Calculated properties

Task: estimate the BEEF-vdW on rev-vdW-DF2 geometries result for an ordered monolayer of the carboxylic acid C19H38O2 (R-COOH → RCOO* + H*, R = octadecyl, H* on a surface anion) on bare (111)-oriented Cu2O surface (remark: not checked against measurements; a non-stoichiometric surface may be more stable; a small difference, which magnifies errors; at one density or more, not every molecule is bonded to the surface; at one density or more, protons moved, so the layer isn't quite the equation's product; at one density or more, includes a rearrangement of the surface).
Answer: incremental reaction energy per added molecule (3.23 → 4.84 nm⁻², negative if exothermic) -1.0 eV

Q: What does BEEF-vdW on rev-vdW-DF2 geometries give for an ordered monolayer of the phosphonic acid C8H19O3P (R-PO(OH)2 → RPO3* + H2, R = octyl) on pristine Co(0001) (remark: not checked against measurements; a small difference, which magnifies errors)?
A: The incremental reaction energy per added molecule (3.17 → 3.81 nm⁻², negative if exothermic) is 0.8 eV and the incremental reaction energy per added molecule (3.81 → 4.76 nm⁻², negative if exothermic) is -3.0 eV.

Q: What does optB88-vdW on rev-vdW-DF2 geometries give for an ordered monolayer of the phosphonic acid C12H11O3P (R-PO(OH)2 → RPO3H* + H*, R = biphenyl-4-yl, H* on a surface anion) on pristine (001) facet of monoclinic-phase WO3 (remark: not checked against measurements; a small difference, which magnifies errors; at one density or more, protons moved, so the layer isn't quite the equation's product)?
A: The incremental reaction energy per added molecule (1.84 → 3.69 nm⁻², negative if exothermic) is -3.2 eV.

Task: estimate the r2SCAN+rVV10 on rev-vdW-DF2 geometries result for an ordered monolayer of the thiol C10H5F17S (R-SH → RS* + ½ H2, R = 1H,1H,2H,2H-perfluorodecyl) on pristine Mo(110) (remark: not checked against measurements; a small difference, which magnifies errors).
Answer: incremental reaction energy per added molecule (2.38 → 2.86 nm⁻², negative if exothermic) -3.6 eV and incremental reaction energy per added molecule (2.86 → 3.58 nm⁻², negative if exothermic) -2.9 eV

Q: What does rev-vdW-DF2 give for an ordered monolayer of the thiol C8H18S (R-SH → RS* + H*, R = octyl, H* on a surface anion) on bare (10-10)-oriented GaN surface (remark: not checked against measurements; a small difference, which magnifies errors)?
A: The incremental reaction energy per added molecule (2.43 → 3.04 nm⁻², negative if exothermic) is -3.8 eV and the incremental reaction energy per added molecule (3.04 → 4.06 nm⁻², negative if exothermic) is -3.1 eV.

Task: estimate the RPBE//r2SCAN+rVV10 result for an inhibitor layer of 1-hexyne (bound by BuCCH → C6H9* + ½ H2) on clean (100)-oriented TiN surface (1.78 nm² supercell) (remark: r2SCAN+rVV10 missed its lab check on layers' densities and losses; its electronic state is in doubt; the full layer is unfavourable at 200 °C and 100 Pa).
Answer: differential adsorption reaction energy per molecule, 5 → 5.6 molecules/nm² (negative = exothermic) 1.08 eV and differential adsorption reaction energy per molecule, 5.6 → 6.2 molecules/nm² (negative = exothermic) 2.30 eV

Q: What does optB88-vdW//r2SCAN+rVV10 give for an inhibitor layer of phenylphosphonic acid (bound by PhPO3H2 + OH* → PC6H6O3* + H2O) on amorphous SiO2 with 4.1 OH per 100 Å² of surface (1.45 nm² supercell) (remark: r2SCAN+rVV10 missed its lab check on layers' densities and losses; one patch of a glass that a learned potential made; the slab has a lower form)?
A: The differential adsorption reaction energy per molecule, 0 → 0.7 molecules/nm² (negative = exothermic) is -1.02 eV, the differential adsorption reaction energy per molecule, 0.7 → 1.4 molecules/nm² (negative = exothermic) is -0.85 eV, the differential adsorption reaction energy per molecule, 1.4 → 2.1 molecules/nm² (negative = exothermic) is -1.62 eV, the differential adsorption reaction energy per molecule, 2.1 → 2.8 molecules/nm² (negative = exothermic) is -0.58 eV, the differential adsorption reaction energy per molecule, 2.8 → 3.4 molecules/nm² (negative = exothermic) is -0.44 eV and the differential adsorption reaction energy per molecule, 3.4 → 4.1 molecules/nm² (negative = exothermic) is -0.14 eV.

Task: estimate the BEEF-vdW on rev-vdW-DF2 geometries result for an ordered monolayer of the sulfonic acid C8H18O3S (R-SO3H → RSO3* + H*, R = octyl, H* on a surface anion) on bare monoclinic HfO2(-111) (remark: not checked against measurements; a small difference, which magnifies errors).
Answer: incremental reaction energy per added molecule (2.29 → 4.58 nm⁻², negative if exothermic) -1.2 eV

Task: estimate the r2SCAN+rVV10 result for an inhibitor layer of chlorotrimethylsilane (bound by SiMe3Cl + H* → SiC3H9* + HCl) on amorphous Al2O3 with 7.2 OH per 100 Å² of surface (1.11 nm² supercell) (remark: this method missed its lab check on layers' densities and losses; one patch of a glass that a learned potential made; the slab has a lower form).
Answer: differential adsorption reaction energy per molecule, 0 → 0.9 molecules/nm² (negative = exothermic) -0.38 eV, differential adsorption reaction energy per molecule, 0.9 → 1.8 molecules/nm² (negative = exothermic) -0.40 eV, differential adsorption reaction energy per molecule, 1.8 → 2.7 molecules/nm² (negative = exothermic) -0.29 eV and differential adsorption reaction energy per molecule, 2.7 → 3.6 molecules/nm² (negative = exothermic) 0.43 eV

Task: estimate the optB88-vdW on rev-vdW-DF2 geometries result for an ordered monolayer of the thiol C2H6S (R-SH → RS* + ½ H2, R = ethyl) on pristine Ag(111) (remark: not checked against measurements; without the metal adatoms that real thiolates bind; a small difference, which magnifies errors).
Answer: incremental reaction energy per added molecule (3.97 → 4.63 nm⁻², negative if exothermic) -1.0 eV and incremental reaction energy per added molecule (4.63 → 5.56 nm⁻², negative if exothermic) -0.3 eV

Q: What does r2SCAN+rVV10 on rev-vdW-DF2 geometries give for an ordered monolayer of the phosphonic acid C6H7O3P (R-PO(OH)2 → RPO3* + H2, R = phenyl) on bare Cu(100) (remark: not checked against measurements; a small difference, which magnifies errors)?
A: The incremental reaction energy per added molecule (3.94 → 4.51 nm⁻², negative if exothermic) is -0.1 eV and the incremental reaction energy per added molecule (4.51 → 5.26 nm⁻², negative if exothermic) is 3.2 eV.

Task: estimate the optB88-vdW on rev-vdW-DF2 geometries result for an ordered monolayer of the amine C8H19N (R-NH2 → RNH2*, R = octyl) on pristine (-111) facet of monoclinic-phase ZrO2 (remark: not checked against measurements; a small difference, which magnifies errors).
Answer: incremental reaction energy per added molecule (2.25 → 4.51 nm⁻², negative if exothermic) -1.5 eV

Task: estimate the rev-vdW-DF2 result for an ordered monolayer of the thiol C7H8S (R-SH → RS* + ½ H2, R = benzyl) on bare Ru(0001) (remark: not checked against measurements; a small difference, which magnifies errors).
Answer: incremental reaction energy per added molecule (3.17 → 3.97 nm⁻², negative if exothermic) -2.3 eV and incremental reaction energy per added molecule (3.97 → 4.54 nm⁻², negative if exothermic) -1.7 eV

Q: What does r2SCAN+rVV10 on rev-vdW-DF2 geometries give for an ordered monolayer of the phosphonic acid C6H7O3P (R-PO(OH)2 → RPO3* + H2, R = phenyl) on pristine W(110) (remark: not checked against measurements; a small difference, which magnifies errors)?
A: The incremental reaction energy per added molecule (3.54 → 4.04 nm⁻², negative if exothermic) is -4.9 eV and the incremental reaction energy per added molecule (4.04 → 4.72 nm⁻², negative if exothermic) is -4.0 eV.

Task: estimate the optB88-vdW on rev-vdW-DF2 geometries result for an ordered monolayer of the thiol C18H38S (R-SH → RS* + ½ H2, R = octadecyl) on pristine Ir(111) (remark: not checked against measurements; a thicker slab probably binds a little more strongly; a small difference, which magnifies errors).
Answer: incremental reaction energy per added molecule (3.93 → 4.49 nm⁻², negative if exothermic) -3.2 eV and incremental reaction energy per added molecule (4.49 → 5.24 nm⁻², negative if exothermic) -2.0 eV

Q: What does ωB97M-V//r2SCAN+rVV10 give for an inhibitor layer of butanal (bound by butanal + H* → C4H9O*) on Si(100) (2×1) reconstructed surface with every dimer atom capped by one H (1.18 nm² supercell) (remark: r2SCAN+rVV10 missed its lab check on layers' densities and losses; this layer may not form)?
A: The differential adsorption reaction energy per molecule, 0 → 0.8 molecules/nm² (negative = exothermic) is -1.94 eV, the differential adsorption reaction energy per molecule, 0.8 → 1.7 molecules/nm² (negative = exothermic) is -1.94 eV, the differential adsorption reaction energy per molecule, 1.7 → 2.5 molecules/nm² (negative = exothermic) is -2.01 eV, the differential adsorption reaction energy per molecule, 2.5 → 3.4 molecules/nm² (negative = exothermic) is -2.12 eV, the differential adsorption reaction energy per molecule, 3.4 → 4.2 molecules/nm² (negative = exothermic) is -1.92 eV and the differential adsorption reaction energy per molecule, 4.2 → 5.1 molecules/nm² (negative = exothermic) is -2.16 eV.

Task: estimate the rev-vdW-DF2 result for an ordered monolayer of the phosphonic acid C2H7O3P (R-PO(OH)2 → RPO3H* + H*, R = ethyl, H* on a surface anion) on bare anatase TiO2(101) (remark: not checked against measurements; a small difference, which magnifies errors; at one density or more, protons moved, so the layer isn't quite the equation's product).
Answer: incremental reaction energy per added molecule (3.45 → 5.17 nm⁻², negative if exothermic) -1.3 eV

Q: What does HSE06-D3(BJ)//r2SCAN+rVV10 give for an inhibitor layer of butylamine (bound by BuNH2 → C4H11N*) on amorphous Si3N4 with surface densities of 4.3 NH2 and 4.3 NH per nm² (1.16 nm² supercell) (remark: r2SCAN+rVV10 missed its lab check on layers' densities and losses; one patch of a glass that a learned potential made; sensitive to the site; the slab has a lower form)?
A: The differential adsorption reaction energy per molecule, 0 → 0.9 molecules/nm² (negative = exothermic) is -0.93 eV.